First-principles data

## initially clean Cu(111) with 1.5 I atoms added per nm², recoil ejection of CuI from the surface, kick along the outward normal to the group CuI as a whole with ligands that it shared with its neighbours, which has 9 Cu-Cu and 2 I-Cu bonds to the surface and whose Cu lies 2.22 Å below the highest atom, 0.66 nm² cell at 0 K, one trajectory after a recoil of 5.343 eV
r²SCAN molecular dynamics results
m(CuI) within the atomic spheres at t = 23.72 fs: 0.00 μ_B
m(CuI) within the atomic spheres at t = 48.87 fs: 0.00 μ_B
m(CuI) within the atomic spheres at t = 75.71 fs: 0.00 μ_B
m(CuI) within the atomic spheres at t = 105.79 fs: 0.00 μ_B
m(CuI) within the atomic spheres at t = 141.14 fs: 0.00 μ_B
m(CuI) within the atomic spheres at t = 188.97 fs: 0.00 μ_B